Calculated properties

According to ωB97M-V/SMD//B3LYP-D4, the second transition state in the aqueous cleavage of the Si-C bond of Si(OH)2F-CH2SiH3 (a cluster model of SiC or SiCO) by F⁻ with NH4⁺ (3 further explicit waters, etchant at 1 mol/L, its parts already together, associative path; at this point: Si-C breaks and H transfer) has a Wiberg bond order between the central Si and the leaving C of 0.15, an intrinsic atomic orbital partial charge on the central silicon atom of 2.01 e and a net atomic charge of the leaving C from IAO population analysis of -1.21 e. At the RPBE//rev-vdW-DF2 level, the surface step Rh(acac)(CO)₂* → Rh(acac)(CO)* + CO* on Zn-precovered Rh(111) (15.9 Zn/nm²) (1.57 nm² cell, acac: acetylacetonate) (remark: the reactant is unbound in this method, so this means little) shows an activation barrier relative to the adsorbed reactant of 0.93 eV. According to rev-vdW-DF2, H₂O* on I-precovered Mo(110), 6.2 I nm⁻² (1.12 nm² cell) (remark: this method missed its lab check on clean surfaces) has an E_ads (negative if bound) of -0.51 eV and an adsorption energy difference from the bare surface (positive if weaker) of 0.17 eV. According to rev-vdW-DF2//r²SCAN+rVV10, the etch step (*O)2SiF2 + Cl2(g) → (*O)SiClF2 + *OCl (Cl2 breaking the Si-O back bond) on amorphous SiO2 with 4.1 F per nm² (at a site where one Si atom starts bonded to F at 1.56, F at 1.58, O at 1.60, O at 1.61 Å, 1.45 nm² cell) (remark: r2SCAN+rVV10 missed its lab check on barriers; a lower path may exist; one patch of a glass that a learned potential made; one site of one small amorphous model; the surface is metastable, as it has a lower form) has an energy barrier from the adsorbed state of 2.66 eV, an energy of the transition state relative to the isolated reactants of 2.36 eV, an Eb,rev of 1.06 eV and a maximum energy climb along the reaction path, from any state to a later one of 2.66 eV. At the binary-encounter-Bethe (BEB) theory on G0W0 levels//ωB97X-D3(BJ) level, gaseous SO3 (name: sulfur trioxide) (remark: not checked against measurements) shows an electron-impact TICS at 200 eV of 5.73 Å², an electron-impact TICS at 500 eV of 3.63 Å² and an electron-impact TICS at 1000 eV of 2.27 Å². At the DFT-r2SCAN level, an O atom (bonded to 1 Ga and 3 Zn; 2.81 Å from the defect) at an O vacancy holding one H (charge +1; as H on metal; the missing O was bonded to 4 Zn; nearest metals Zn at 1.7 Å, Zn at 2.0 Å, Zn at 2.2 Å, Zn at 2.7 Å and Zn at 3.2 Å) in gallium zinc oxide (amorphous, 1 Ga per 2 Zn) (remark: such values missed their lab check; a learned potential made the glass) shows a nuclear quadrupole coupling constant C_Q of ¹⁷O of -3.28 MHz and an asymmetry ηQ of the quadrupole coupling tensor of 0.72. At the DFT-HSE06 level, a bismuth-for-aluminum substitution in aluminum antimonide (remark: spin-orbit coupling matters here, and is left out; a charge may not be stable) shows a (2+/1+) CTL above the VBM of 0.19 eV and a (2+/1+) CTL below the CBM of 1.57 eV. According to DFT-PBEsol, Zn at the Σ13 (431)[-111] symmetric tilt grain boundary in fcc Cu (one solute atom per 0.98 nm²) (remark: the same calculation in r2SCAN missed its lab check) has a ΔE_seg for the most stable segregation site, bulk Cu substitutional reference (negative = attractive) of -0.20 eV.